DFT results

Task: estimate the DFT (PBE) result for the (110) surface plane of cubic BN (5.1 Å film).
Answer: surface energy 2.67 J/m²